DFT results

Crystal	System	Method	Remark	Result
Ru(tmm)(CO)* dissociation to Ru(CO)* + tmm* on the (0001) facet of ruthenium	tmm: trimethylenemethane	harmonic transition-state theory on rev-vdW-DF2	this method missed its lab check on barriers; close to its periodic image, so may depend on the cell's size	base-10 logarithm of the forward reaction rate constant in s⁻¹ at 200 °C 4.2; base-10 logarithm of the forward reaction rate constant in s⁻¹ at 300 °C 5.6; base-10 logarithm of the forward reaction rate constant in s⁻¹ at 400 °C 6.7; 300 °C reverse rate constant per site at unit coverages, log10(k/s⁻¹) 7.3
the reaction HCOOH* + O* → HCOO* + OH* on Mo(321)	-	harmonic transition-state theory on optB88-vdW//rev-vdW-DF2	the same calculation in rev-vdW-DF2 missed its lab check on barriers	log10 of the forward rate coefficient in s⁻¹ per surface site at 200 °C, for unit coverages of the reactants 11.4; log10 of the forward rate coefficient in s⁻¹ per surface site at 300 °C, for unit coverages of the reactants 11.6; log10 of the forward rate coefficient in s⁻¹ per surface site at 400 °C, for unit coverages of the reactants 11.6; 300 °C reverse rate constant per site at unit coverages, log10(k/s⁻¹) 4.8
the reaction Co(CO)(NO)* → Co(NO)* + CO* on Co/Si-terminated CoSi2(110)	-	harmonic transition-state theory on RPBE//rev-vdW-DF2	the surface itself rearranges; the saddle is mainly another motion than the bond's breaking	base-10 logarithm of the forward reaction rate constant in s⁻¹ at 200 °C 10.1; base-10 logarithm of the forward reaction rate constant in s⁻¹ at 300 °C 10.5; base-10 logarithm of the forward reaction rate constant in s⁻¹ at 400 °C 10.8; 300 °C reverse rate constant per site at unit coverages, log10(k/s⁻¹) 4.6
HCO* decomposition into CH* and O* on iridium (111) precovered with 5.8 CH nm⁻²	lateral cell area: 1.03 nm²	harmonic transition-state theory on optB88-vdW//rev-vdW-DF2	the same calculation in rev-vdW-DF2 missed its lab check on clean surfaces' barriers; the barrier may be too high, as the path starts above the reactants' lowest state	base-10 logarithm of the forward reaction rate constant in s⁻¹ at 200 °C -6.9; base-10 logarithm of the forward reaction rate constant in s⁻¹ at 300 °C -3.4; base-10 logarithm of the forward reaction rate constant in s⁻¹ at 400 °C -0.9; 300 °C reverse rate constant per site at unit coverages, log10(k/s⁻¹) -0.4
TiSi(210) surface reaction CH₂N* → CH₂* + N* (Si-terminated slab, cell edges b < c < a)	-	harmonic transition-state theory on r2SCAN+rVV10//rev-vdW-DF2	the same calculation in rev-vdW-DF2 missed its lab check on barriers	base-10 logarithm of the forward reaction rate constant in s⁻¹ at 200 °C -3.9; base-10 logarithm of the forward reaction rate constant in s⁻¹ at 300 °C -0.9; base-10 logarithm of the forward reaction rate constant in s⁻¹ at 400 °C 1.3; 300 °C reverse rate constant per site at unit coverages, log10(k/s⁻¹) -5.7
dissociation of adsorbed SiH₂Cl₂ into adsorbed SiHCl₂ and H on the Si-terminated C54-TiSi₂(111) surface precovered with 3.7 N(CH₃)₂/nm²	lateral cell area: 1.36 nm²	harmonic transition-state theory on r2SCAN+rVV10//rev-vdW-DF2	the same calculation in rev-vdW-DF2 missed its lab check on clean surfaces' barriers; an adsorbed state may be short-lived; it may split as it lands; the layer rearranges into a higher form than its reference, and a lower one may exist	base-10 logarithm of the forward reaction rate constant in s⁻¹ at 200 °C 7.7; base-10 logarithm of the forward reaction rate constant in s⁻¹ at 300 °C 8.4; base-10 logarithm of the forward reaction rate constant in s⁻¹ at 400 °C 8.9
reaction Co(EtCp)* → Co* + (EtCp)* on Co(0001)	-	harmonic transition-state theory on rev-vdW-DF2	this method missed its lab check on barriers; the saddle has no imaginary mode on a rigid slab	base-10 logarithm of the forward reaction rate constant in s⁻¹ at 200 °C 6.3; base-10 logarithm of the forward reaction rate constant in s⁻¹ at 300 °C 7.3; base-10 logarithm of the forward reaction rate constant in s⁻¹ at 400 °C 8.0; 300 °C reverse rate constant per site at unit coverages, log10(k/s⁻¹) 8.8
CH₃NCH₂(ads) → CH₃NCH(ads) + H(ads) on the W(110) surface	-	harmonic transition-state theory on RPBE//rev-vdW-DF2	-	base-10 logarithm of the forward reaction rate constant in s⁻¹ at 200 °C 11.0; base-10 logarithm of the forward reaction rate constant in s⁻¹ at 300 °C 11.4; base-10 logarithm of the forward reaction rate constant in s⁻¹ at 400 °C 11.7; 300 °C reverse rate constant per site at unit coverages, log10(k/s⁻¹) 4.5; log10 of the reactive sticking probability at 300 °C 0.0
dissociation of adsorbed SiFCH₃ into SiCH₃* and F* on Si-terminated TaSi₂(101̄2)	-	harmonic transition-state theory on rev-vdW-DF2	this method missed its lab check on barriers; the surface itself rearranges	base-10 logarithm of the forward reaction rate constant in s⁻¹ at 200 °C 10.4; base-10 logarithm of the forward reaction rate constant in s⁻¹ at 300 °C 10.7; base-10 logarithm of the forward reaction rate constant in s⁻¹ at 400 °C 11.0; 300 °C reverse rate constant per site at unit coverages, log10(k/s⁻¹) 7.5
the reaction CH3N(CH)CH3* → N(CH3)2* + CH* on Al-terminated Al3Ti(110)	-	harmonic transition-state theory on rev-vdW-DF2	this method missed its lab check on barriers	base-10 logarithm of the forward reaction rate constant in s⁻¹ at 200 °C 7.9; base-10 logarithm of the forward reaction rate constant in s⁻¹ at 300 °C 8.9; base-10 logarithm of the forward reaction rate constant in s⁻¹ at 400 °C 9.6; 300 °C reverse rate constant per site at unit coverages, log10(k/s⁻¹) 0.8
reaction Al(acac)(CH3)* → Al(acac)* + CH3* on Al/Ni-terminated NiAl(110)	acac: acetylacetonate	harmonic transition-state theory on r2SCAN+rVV10//rev-vdW-DF2	the same calculation in rev-vdW-DF2 missed its lab check on barriers	base-10 logarithm of the forward reaction rate constant in s⁻¹ at 200 °C 3.0; base-10 logarithm of the forward reaction rate constant in s⁻¹ at 300 °C 4.6; base-10 logarithm of the forward reaction rate constant in s⁻¹ at 400 °C 5.7; 300 °C reverse rate constant per site at unit coverages, log10(k/s⁻¹) 8.7
N(CH₃)₂* -> CH₃NCH₂* + H* on δ-Ni₂Si(100) with Ni termination, in the b < a < c setting	-	harmonic transition-state theory on RPBE//rev-vdW-DF2	-	base-10 logarithm of the forward reaction rate constant in s⁻¹ at 200 °C 8.0; base-10 logarithm of the forward reaction rate constant in s⁻¹ at 300 °C 9.0; base-10 logarithm of the forward reaction rate constant in s⁻¹ at 400 °C 9.7; 300 °C reverse rate constant per site at unit coverages, log10(k/s⁻¹) 7.2